Computed values

Calculations on C13H12BrCl2NO5 [#2] with r2SCAN+rVV10 shifted to the HSE06 gap yield a direct absorption onset at α = 1 μm⁻¹ of 3.87 eV, a calculated onset energy in excess of the band gap Eg of 0.07 eV, a direct absorption onset at α = 10 μm⁻¹ of 3.90 eV, a 589 nm absorption coefficient due to k-conserving transitions of 0.00 per μm and an ideal PCE at 0.5 μm absorber thickness (direct transitions only) of 0.1 %.
With r2SCAN shifted to the HSE06 gap, we obtain for PrCoC6N6 [#194] (remark: 4f levels left out) a direct absorption onset at α = 1 μm⁻¹ of 6.30 eV, a calculated onset energy in excess of the band gap Eg of 0.31 eV, a direct absorption onset at α = 10 μm⁻¹ of 6.37 eV, a 589 nm absorption coefficient due to k-conserving transitions of 0.00 per μm and an ideal PCE at 0.5 μm absorber thickness (direct transitions only) of 0.0 %.
With r2SCAN shifted to the HSE06 gap+SOC, we obtain for ZnTl2I4 [#4] a direct absorption onset at α = 1 μm⁻¹ of 3.13 eV, a calculated onset energy in excess of the band gap Eg of 0.12 eV, a direct absorption onset at α = 10 μm⁻¹ of 3.45 eV, a 589 nm absorption coefficient due to k-conserving transitions of 0.00 per μm and an ideal PCE at 0.5 μm absorber thickness (direct transitions only) of 3.3 %.
With r2SCAN+U shifted to the HSE06 gap, we obtain for TaCoFrO2F4 [#5] a direct absorption onset at α = 1 μm⁻¹ of 4.70 eV, a calculated onset energy in excess of the band gap Eg of 0.25 eV, a direct absorption onset at α = 10 μm⁻¹ of 5.77 eV, a 589 nm absorption coefficient due to k-conserving transitions of 0.00 per μm and an ideal PCE at 0.5 μm absorber thickness (direct transitions only) of 0.0 %.
With r2SCAN+rVV10 shifted to the HSE06 gap, we obtain for Rb2ZrBr2Cl4 [I4/mmm] a direct absorption onset at α = 1 μm⁻¹ of 4.42 eV, a calculated onset energy in excess of the band gap Eg of 0.17 eV, a direct absorption onset at α = 10 μm⁻¹ of 4.59 eV, a 589 nm absorption coefficient due to k-conserving transitions of 0.00 per μm and an ideal PCE at 0.5 μm absorber thickness (direct transitions only) of 0.0 %.
With r2SCAN+U shifted to the HSE06 gap, we obtain for FeGeB2O6 [#2] a direct absorption onset at α = 1 μm⁻¹ of 4.92 eV, a calculated onset energy in excess of the band gap Eg of 0.99 eV, a direct absorption onset at α = 10 μm⁻¹ of 6.25 eV, a 589 nm absorption coefficient due to k-conserving transitions of 0.00 per μm and an ideal PCE at 0.5 μm absorber thickness (direct transitions only) of 0.0 %.
With r2SCAN shifted to the HSE06 gap, we obtain for Ba4Zn3F14 [P-62m] a direct absorption onset at α = 1 μm⁻¹ of 7.98 eV, a calculated onset energy in excess of the band gap Eg of 0.55 eV, a direct absorption onset at α = 10 μm⁻¹ of 8.70 eV, a 589 nm absorption coefficient due to k-conserving transitions of 0.00 per μm and an ideal PCE at 0.5 μm absorber thickness (direct transitions only) of 0.0 %.
With r2SCAN+rVV10 shifted to the HSE06 gap, we obtain for Na3YBr6 (sodium yttrium bromide) [#14] a direct absorption onset at α = 1 μm⁻¹ of 5.65 eV, a calculated onset energy in excess of the band gap Eg of 0.11 eV, a direct absorption onset at α = 10 μm⁻¹ of 5.73 eV, a 589 nm absorption coefficient due to k-conserving transitions of 0.00 per μm and an ideal PCE at 0.5 μm absorber thickness (direct transitions only) of 0.0 %.
With r2SCAN+rVV10 shifted to the HSE06 gap, we obtain for CsTl4Cl5 [Immm] a direct absorption onset at α = 1 μm⁻¹ of 3.63 eV, a calculated onset energy in excess of the band gap Eg of 0.09 eV, a direct absorption onset at α = 10 μm⁻¹ of 4.22 eV, a 589 nm absorption coefficient due to k-conserving transitions of 0.00 per μm and an ideal PCE at 0.5 μm absorber thickness (direct transitions only) of 0.8 %.
With r2SCAN+rVV10 shifted to the HSE06 gap, we obtain for C24H20Cl2O2 [#2] a direct absorption onset at α = 1 μm⁻¹ of 3.64 eV, a calculated onset energy in excess of the band gap Eg of 0.22 eV, a direct absorption onset at α = 10 μm⁻¹ of 4.29 eV, a 589 nm absorption coefficient due to k-conserving transitions of 0.00 per μm and an ideal PCE at 0.5 μm absorber thickness (direct transitions only) of 0.7 %.
Calculations on Bi2CaF8 [#139] with r2SCAN shifted to the HSE06 gap+SOC yield a direct absorption onset at α = 1 μm⁻¹ of 5.63 eV, a calculated onset energy in excess of the band gap Eg of 1.09 eV, a direct absorption onset at α = 10 μm⁻¹ of 5.79 eV, a 589 nm absorption coefficient due to k-conserving transitions of 0.00 per μm and an ideal PCE at 0.5 μm absorber thickness (direct transitions only) of 0.0 %.
Calculations on Pu(PO4)F [Pnma] with r2SCAN shifted to the HSE06 gap yield a direct absorption onset at α = 1 μm⁻¹ of 3.08 eV, a calculated onset energy in excess of the band gap Eg of 0.16 eV, a direct absorption onset at α = 10 μm⁻¹ of 3.36 eV, a 589 nm absorption coefficient due to k-conserving transitions of 0.00 per μm and an ideal PCE at 0.5 μm absorber thickness (direct transitions only) of 3.7 %.
With r2SCAN+rVV10 shifted to the HSE06 gap, we obtain for LiRb2AsS4 [#70] a direct absorption onset at α = 1 μm⁻¹ of 3.48 eV, a calculated onset energy in excess of the band gap Eg of 0.24 eV, a direct absorption onset at α = 10 μm⁻¹ of 3.95 eV, a 589 nm absorption coefficient due to k-conserving transitions of 0.00 per μm and an ideal PCE at 0.5 μm absorber thickness (direct transitions only) of 1.5 %.
With r2SCAN shifted to the HSE06 gap, we obtain for Cu2Zn(PO4)(OH)3·2H2O [#14] a direct absorption onset at α = 1 μm⁻¹ of 4.61 eV, a calculated onset energy in excess of the band gap Eg of 0.40 eV, a direct absorption onset at α = 10 μm⁻¹ of 4.89 eV, a 589 nm absorption coefficient due to k-conserving transitions of 0.00 per μm and an ideal PCE at 0.5 μm absorber thickness (direct transitions only) of 0.0 %.
With r2SCAN shifted to the HSE06 gap, we obtain for AuNa3H4 [#31] a direct absorption onset at α = 1 μm⁻¹ of 3.23 eV, a calculated onset energy in excess of the band gap Eg of 0.48 eV, a direct absorption onset at α = 10 μm⁻¹ of 3.53 eV, a 589 nm absorption coefficient due to k-conserving transitions of 0.00 per μm and an ideal PCE at 0.5 μm absorber thickness (direct transitions only) of 3.6 %.
Calculations on BeRb4Br6 [#8] with r2SCAN+rVV10 shifted to the HSE06 gap yield a direct absorption onset at α = 1 μm⁻¹ of 5.21 eV, a calculated onset energy in excess of the band gap Eg of 0.12 eV, a direct absorption onset at α = 10 μm⁻¹ of 6.61 eV, a 589 nm absorption coefficient due to k-conserving transitions of 0.00 per μm and an ideal PCE at 0.5 μm absorber thickness (direct transitions only) of 0.0 %.